{"compound": "rutile-type ruthenium dioxide", "system": "+0.75% uniaxial strain along [110]", "experimental value": "unstrained RuO2 (P42/mnm): plasma energy = 5.22 eV (Drude term of Drude-Lorentz fit, bulk)", "method": "r2SCAN", "electronic DOS in a window of about ±0.2 eV centered on the Fermi energy [states/eV per atom]": 0.496, "Drude ħω_p (rms average over x, y and z) [eV]": 3.440, "ρ_0λ averaged over transport directions [10⁻¹⁶ Ω m²]": 13.79, "ΔE vs. the undeformed cell [meV per atom]": 0.827, "applied uniaxial stress (σ > 0 for tension) [GPa]": 3.403}